Formula & Symmetry & System & measured & Functional & Remark & Result \\
\hline
Mg$_4$Sc$_5$Au & P4/mmm & - & - & r²SCAN & - & unit cell dimension a 3.541 angstrom; cell length c 17.78 angstrom \\
RbO$_4$I & I4$_1$/a & (001) surface, 12.9 Å thick film & - & HSE & doubtful: two programs disagree under PBEsol & theoretical E$_g$ (direct) 4.790 eV \\
RhZn$_{15}$ & P312 & neutral vacant Zn site (site 2 of 5), periodic cell with 48 atoms & - & GGA-PBEsol & - & D(E) averaged from about 0.4 eV below to about 0.4 eV above E$_F$ 0.263 states/eV per atom \\
anatase titania & - & (101) surface, 3.5 Å thick film & bulk TiO2 (anatase, I41/amd): band gap = 3.2 eV (bulk value) & HSE & - & theoretical energy gap 4.8 eV \\
InGa$_3$N$_2$Sb$_2$ & R3m & neutral Sb-on-In antisite, 32-atom cell, μ$_i$ = μ$_i$(pure element) & - & r²SCAN+D3(BJ)-ATM+SOC & doubtful: it includes the strain energy of another functional's geometry & defect formation enthalpy ΔH$_f$ 1.4 eV \\
Y2TiNbSi2 & P-4m2 & neutral Ti-on-Nb antisite, 24-atom cell & - & r²SCAN & doubtful & D(E) averaged from about 0.4 eV below to about 0.4 eV above E$_F$ 0.674 states/eV per atom \\
Y$_2$Co$_3$Ge & R-3m & neutral C in an interstitial position, periodic cell with 24 atoms & - & r²SCAN & - & greatest distance moved by any host atom 0.421 angstrom \\
Rb$_2$CaZnF$_6$ & Fm-3m & - & - & DD-RSH-CAM & - & theoretical largest E$_g$ near the Fermi energy 12.46 eV; theoretical occupied-unoccupied gap 12.46 eV \\
cerium monoxide (CeO) & Fm-3m & (001) surface, 9.8 Å thick film & - & GAM & - & surface energy per unit area 0.8 J m-2 \\
Fe$_3$Pt$_2$Pd & P4/mmm & (110) surface, 7.6 Å thick film & - & r²SCAN & doubtful: it includes the strain energy of another functional's geometry & surface energy per unit area 2.2 J m-2 \\
TaNb$_2$Ge$_6$ & C222 & - & - & r²SCAN+SOC & - & D(E) averaged from about 0.4 eV below to about 0.4 eV above E$_F$ 0.318 states/eV per atom \\
BaCaZnP$_2$ & Cmc2$_1$ & (100) surface, 6.3 Å thick film & - & optPBE-vdW & - & theoretical energy gap 0.7 eV \\
Mg$_6$Pd$_5$Sn & C2/m & neutral N in an interstitial position, 24-atom cell, μ$_i$ = μ$_i$(pure element) & - & PET-OMAD-S (machine-learned potential) & doubtful: it relaxed to a cell whose proportions differ from the given one's by over 8% & defect formation enthalpy ΔH$_f$ 0.7 eV \\
Mg$_6$ZrO$_8$ & Fm-3m & P substitutional on O (5-fold site), substituted fraction x = 1/32 & - & rMS-RPBEl & doubtful: it includes the strain energy of another functional's geometry & substitution energy 6.7 eV \\
Cu3Au-type MnPt$_3$ & - & Ir substitutional on Pt, 4.17% Ir doping & - & r²SCAN & - & D(E) averaged from about 0.4 eV below to about 0.4 eV above E$_F$ 0.675 states/eV per atom; spin polarisation near the Fermi level 17.09 %; highest spin magnetic moment among all atomic sites 3.989 μ_B \\
SrPtPdO$_6$ & P312 & - & - & GGA-PBEsol & - & min. optical phonon freq. at Γ (imag. as negative) 120.0 1/cm \\
BaBiSbO$_4$ & C2/m & - & - & r²SCAN+D3(BJ) & - & directionally averaged hole effective mass (harmonic mean) 1.443 mₑ; ΔE$_{mix}$ vs. C2/m BaBi$_2$O$_4$ and C2/m BaSb$_2$O$_4$ -3.459 meV/atom \\
Ba2TiO4 & P21/c & Lu substituting for Ba (8-fold site), 1 in 8 & - & r²SCAN & - & total magnetic moment per cell 1 μ_B; highest spin magnetic moment among all atomic sites 0.322 μ_B \\
Hg2Mo2O7 & P2/c & Cd substituting for Hg, 1 in 8 & - & HSE & - & theoretical largest E$_g$ near the Fermi energy 3.054 eV; theoretical occupied-unoccupied gap 3.054 eV \\
Mg$_2$AgInS$_4$ & I-42m & Bi substitutional on S, 25% Bi doping & - & r²SCAN & - & unit cell dimension a 6.141 angstrom; cell length c 10.96 angstrom; mean distance between the dopant and its 4 nearest neighbours 2.860 angstrom; ΔV$_{atom}$/V$_{atom}$ 8.900 % \\
Cd$_2$Ge$_2$PSb$_3$ & C2 & - & - & MS-PBEl & - & volume per atom 29 Å^3/atom \\
CdAl4P4Se & R3m & S substituting for Se, 1 in 4 & - & r²SCAN & - & theoretical largest E$_g$ near the Fermi energy 1.957 eV; theoretical occupied-unoccupied gap 1.957 eV \\
ZrTiTe$_3$ & P2$_1$/m & (010) surface, 3.8 Å thick film & - & vdW-DF3-opt2 & - & WF 4.8 eV \\
CoPt$_2$ & I4/mmm & - & - & LDA+SOC & - & net spin moment 0.8 μB/atom \\